DFT-r2SCAN run on Sc2Hf2O7 (C2/m, monoclinic) (remark: without LO-TO splitting) finished: highest phonon wavenumber at q = 0 (without LO–TO splitting) = 924 cm^-1
DFT-r2SCAN run on AuInS2 (P63/mmc, hexagonal), temperature: 300 K finished: κ_ph ∥ a = 5.7 W m-1 K-1, κ_L,b = 5.7 W m-1 K-1, LTC along the c-axis = 13 W m-1 K-1
DFT-r2SCAN run on Sr2BN2Cl (Pnma), at 300 K finished: 50% thermal conductivity accumulation frequency at 100 nm grain size = 61 cm^-1, 90% thermal conductivity accumulation frequency at 100 nm grain size = 141 cm^-1
DFT-r2SCAN run on ErTaO4 (P2/c), at 300 K finished: lattice heat conductivity = 6.5 W m-1 K-1, lattice thermal conductivity κ_l in the absence of isotopic disorder = 6.5 W m-1 K-1, lattice thermal conductivity κ_L for 100 nm grains = 4.6 W m-1 K-1, lattice heat diffusivity = 2.5 mm²/s, volumetric specific heat at constant volume = 2.62 MJ/(m³ K), heat-capacity-weighted anharmonic phonon linewidth as a percentage of frequency = 2.0
DFT-r2SCAN run on ZrTiO4 (P21212, orthorhombic) (remark: signs depend on the cell's orientation) finished: NLO coefficient d14 = 2.45 pm/V
HSE06 + SOC run on I-Cu2WSe4, holes finished: Seebeck coefficient at 900 K and a carrier concentration of 1e+18 cm⁻³ = 725 μV K⁻¹, Seebeck coefficient at 900 K and a carrier concentration of 1e+19 cm⁻³ = 527 μV K⁻¹, Seebeck coefficient at 900 K and a carrier concentration of 1e+20 cm⁻³ = 332 μV K⁻¹, Seebeck coefficient at 900 K and a carrier concentration of 1e+21 cm⁻³ = 156 μV K⁻¹
r2SCAN + SOC run on LaAgOTe (P4/nmm, tetragonal), holes finished: Seebeck coefficient at room temperature and a carrier concentration of 1e+18 cm⁻³ = 411 μV K⁻¹, Seebeck coefficient at room temperature and a carrier concentration of 1e+19 cm⁻³ = 222 μV K⁻¹, Seebeck coefficient at room temperature and a carrier concentration of 1e+20 cm⁻³ = 90 μV K⁻¹, Seebeck coefficient at room temperature and a carrier concentration of 1e+21 cm⁻³ = 34 μV K⁻¹
HSE06 + SOC run on Na2W4O13 (C2/m, monoclinic), electrons finished: Seebeck coefficient at 900 K and a carrier concentration of 1e+18 cm⁻³ = -652 μV K⁻¹, Seebeck coefficient at 900 K and a carrier concentration of 1e+19 cm⁻³ = -454 μV K⁻¹, Seebeck coefficient at 900 K and a carrier concentration of 1e+20 cm⁻³ = -256 μV K⁻¹, Seebeck coefficient at 900 K and a carrier concentration of 1e+21 cm⁻³ = -64 μV K⁻¹
HSE06 + SOC run on rhombohedral GaF3, electrons finished: Seebeck coefficient at room temperature and a carrier concentration of 1e+18 cm⁻³ = -405 μV K⁻¹, Seebeck coefficient at room temperature and a carrier concentration of 1e+19 cm⁻³ = -214 μV K⁻¹, Seebeck coefficient at room temperature and a carrier concentration of 1e+20 cm⁻³ = -69 μV K⁻¹
DFT-r2SCAN run on Ag2FeGeS4 (I-4), at 300 K finished: frequency below which phonons contribute 50% of κ_L = 28 cm^-1, frequency below which phonons contribute 90% of κ_L = 116 cm^-1
r2SCAN+U run on MnCrO4 (Cmcm, orthorhombic), temperature: 300 K finished: frequency below which phonons contribute 50% of κ_L = 76 cm^-1, frequency below which phonons contribute 90% of κ_L = 173 cm^-1
DFT-PBEsol run on Ta3Si (P42/n) finished: ρ (I ∥ a) at room temperature = 140 μΩ-cm, electrical resistivity along the c axis at room temperature = 120 μΩ-cm
HSE06 + SOC run on C6H8AgN3O2 (P21), holes (remark: The holes are so heavy that they may hop rather than move in bands, which the calculation assumes) finished: Seebeck coefficient at 600 K and a carrier concentration of 1e+18 cm⁻³ = 766 μV K⁻¹, Seebeck coefficient at 600 K and a carrier concentration of 1e+19 cm⁻³ = 568 μV K⁻¹, Seebeck coefficient at 600 K and a carrier concentration of 1e+20 cm⁻³ = 369 μV K⁻¹, Seebeck coefficient at 600 K and a carrier concentration of 1e+21 cm⁻³ = 171 μV K⁻¹
DFT-r2SCAN run on Ba3In2O6 (I4/mmm, tetragonal), In 3d core level, reference: indium, in space group 139 finished: BE relative to the VBM = 442.86 eV, shift in binding energy = -1.04 eV, initial-state BE shift = -2.57 eV, BE shift due to core-hole screening = 1.54 eV
r2SCAN+rVV10 run on In2GeTe (I-42d, tetragonal), temperature: 300 K finished: κ_ph ∥ a = 5.6 W m-1 K-1, κ_L,b = 5.6 W m-1 K-1, LTC along the c-axis = 4.9 W m-1 K-1
DFT-r2SCAN run on Cr3Si-type Mo3Pt, temperature: 300 K finished: frequency below which phonons contribute 50% of κ_L = 73 cm^-1, frequency below which phonons contribute 90% of κ_L = 185 cm^-1